DFT results

When an oxygen vacancy close to the interface between SiO2 and the polar faces of 4H-SiC (model 3) (a-SiO2/4H-SiC(000-1) C-face, interface 2, 4.4 Å into the a-SiO2, site bonded to 2 Si) is calculated with HSE06 (remark: one site in one model; one charge is only metastable; this method missed its lab check), the thermodynamic transition level ε(+2/0) relative to the 4H-SiC valence band maximum is -0.45 eV, the +2/0 transition level below the CBM of 4H-SiC is 3.58 eV, the +2/0 trap level above the valence band edge of amorphous SiO2 is 2.07 eV, the depth of the (+2/0) defect level below the conduction band edge of amorphous SiO2 is 5.40 eV, the thermodynamic transition level ε(+1/0) relative to the 4H-SiC valence band maximum is -1.47 eV and the +1/0 transition level below the CBM of 4H-SiC is 4.61 eV.